Within PET-MAD-S 1.6+D3(BJ) (machine-learned potential), orthorhombic ordered Hf₀.₅Ti₀.₅SiO₄ (C222, No. 21) (-1.5% uniaxial strain along [010]) is found to have a cell volume per atom of 10.5 Å^3/atom.
Be2C3 (Pnnm) was studied in r2SCAN, where its cell volume per atom equals 8.2 Å^3/atom.
Within r2SCAN, SrAu3Ga2 (P6/mmm) is found to have a cell volume per atom of 20.6 Å^3/atom.
Within r2SCAN, tetragonal Cd₂CuGaSe₄ (I-4, No. 82) (-1.2% biaxial strain in the (110) plane) is found to have a cell volume per atom of 24.8 Å^3/atom.